First-principles data

## AlBN₂ in Cm
DFT (PBEsol) results
average volume per atom: 9.0 Å³ per atom